DFT results

HSEsol gives ZnBeSe2 [Pmn21] a calculated smallest valence-to-conduction band separation at the same k-point of 3.10 eV, a calculated Eg^SOC of 3.02 eV, a density ρ of 4.97 g/cm3 and an E_hull (compound itself excluded from the hull) of 31 meV/atom.
r2SCAN predicts that TiV4MnRu2 [P4/mmm, no. 123] (remark: the magnetic order is undecided) has a site magnetic moment (max.) of 2.48 μB, a μ_0M_s of 0.00 T and an abs(P(EF)) of 0.00 %.